First-principles data

With r2SCAN+rVV10, we obtain for Ag₂ICl [I4̄2d, tetragonal] an Ag–Cl nearest-neighbor distance of 2.59 Å and an Ag–I nearest-neighbor distance of 2.81 Å.
Calculations on Hf2ZrPd4P4 [Pm] with DFT-r2SCAN yield a Pd–P nearest-neighbor distance of 2.38 Å, a Hf–P nearest-neighbor distance of 2.56 Å and a Zr–P nearest-neighbor distance of 2.67 Å.
Calculations on Sr₂YBiO₆ [Pn3̄, cubic] with DFT-r2SCAN yield a Bi–O nearest-neighbor distance of 2.09 Å, an Y–O nearest-neighbor distance of 2.22 Å and a Sr–O nearest-neighbor distance of 2.53 Å.
With r2SCAN+rVV10, we obtain for Tl2SnS3 [P-1] a Sn–S nearest-neighbor distance of 2.35 Å and a Tl–S nearest-neighbor distance of 3.01 Å.
With DFT-r2SCAN, we obtain for Sc2Au8Al [Immm] an Au–Al nearest-neighbor distance of 2.50 Å, a distance between nearest gold atoms of 2.82 Å and a Sc–Au nearest-neighbor distance of 2.86 Å.
Calculations on NaHgSb [P63mc] with r2SCAN+rVV10 yield a Hg–Sb nearest-neighbor distance of 2.89 Å and a Na–Hg nearest-neighbor distance of 3.10 Å.
With DFT-r2SCAN, we obtain for KBa₂ReN₄ [P2₁, monoclinic] a Re–N nearest-neighbor distance of 1.80 Å, a K–N nearest-neighbor distance of 2.63 Å and a Ba–N nearest-neighbor distance of 2.64 Å.
With r2SCAN+U, we obtain for o-erbium manganite a Mn–O nearest-neighbor distance of 1.91 Å and an Er–O nearest-neighbor distance of 2.21 Å.
Calculations on NaLa2USe6 [R3] with r2SCAN+rVV10 yield a U–Se nearest-neighbor distance of 2.75 Å, a Na–Se nearest-neighbor distance of 2.88 Å and a La–Se nearest-neighbor distance of 2.96 Å.
With DFT-r2SCAN, we obtain for HfZr₂Ir₃ [Immm, orthorhombic] a Hf–Ir nearest-neighbor distance of 2.71 Å and a Zr–Ir nearest-neighbor distance of 2.75 Å.
Calculations on Sr₇Pt₃ [Pnma, orthorhombic] with DFT-r2SCAN yield a Sr–Pt nearest-neighbor distance of 3.02 Å.
Calculations on ZrFeCoGe₂ [I4̄m2, tetragonal] with DFT-r2SCAN yield a Co–Ge nearest-neighbor distance of 2.38 Å, a Fe–Ge nearest-neighbor distance of 2.38 Å and a Zr–Ge nearest-neighbor distance of 2.92 Å.
With r2SCAN+rVV10, we obtain for TaV₃Se₈ [P6̄m2, hexagonal] a V–Se nearest-neighbor distance of 2.50 Å and a Ta–Se nearest-neighbor distance of 2.58 Å.
Calculations on HfPdSi [Pnma] with DFT-r2SCAN yield a Pd–Si nearest-neighbor distance of 2.48 Å and a Hf–Si nearest-neighbor distance of 2.73 Å.
Calculations on TaW4Ir5 [P4/mmm] with DFT-r2SCAN yield a W–Ir nearest-neighbor distance of 2.72 Å and a distance between nearest tantalum atoms of 2.78 Å.
Calculations on (NH₄)₂Co(H₂P₂O₇)₂·2H₂O [P1̄, triclinic] with r2SCAN+U+rVV10 yield a H–O nearest-neighbor distance of 0.98 Å, a N–H nearest-neighbor distance of 1.03 Å, a P–O nearest-neighbor distance of 1.50 Å and a Co–O nearest-neighbor distance of 2.06 Å.
With DFT-r2SCAN, we obtain for PdRu₂O₆ [P321, trigonal] a Ru–O nearest-neighbor distance of 1.92 Å and a Pd–O nearest-neighbor distance of 2.01 Å.
With r2SCAN+U, we obtain for Li₃FeV(PO₄)₂F₂ [P1̄, triclinic] a P–O nearest-neighbor distance of 1.51 Å, a Li–F nearest-neighbor distance of 1.88 Å, a V–O nearest-neighbor distance of 1.95 Å and a Fe–O nearest-neighbor distance of 2.07 Å.
With r2SCAN+rVV10, we obtain for LiAcCl₄ [I4₁/a, tetragonal] a Li–Cl nearest-neighbor distance of 2.38 Å and an Ac–Cl nearest-neighbor distance of 2.96 Å.
Calculations on CuMg₃₀CrO₃₂ [P4/mmm, tetragonal] with r2SCAN+U yield a Cr–O nearest-neighbor distance of 1.97 Å, a Mg–O nearest-neighbor distance of 2.01 Å and a Cu–O nearest-neighbor distance of 2.19 Å.
Calculations on K₂Li₂USe₄ [C2/m, monoclinic] with r2SCAN+rVV10 yield a Li–Se nearest-neighbor distance of 2.53 Å, a U–Se nearest-neighbor distance of 2.83 Å and a K–Se nearest-neighbor distance of 3.37 Å.
Calculations on Hf₄IrAs [P4/mcc, tetragonal] with DFT-r2SCAN yield a Hf–Ir nearest-neighbor distance of 2.76 Å and a distance between nearest arsenic atoms of 2.78 Å.
With DFT-r2SCAN, we obtain for Sr2MgAu4In3 [P-4m2] an Au–In nearest-neighbor distance of 2.70 Å, a Mg–Au nearest-neighbor distance of 2.77 Å and a Sr–Au nearest-neighbor distance of 3.55 Å.
With r2SCAN+rVV10, we obtain for K2BeSe2 [Ibam] a Be–Se nearest-neighbor distance of 2.29 Å and a K–Se nearest-neighbor distance of 3.26 Å.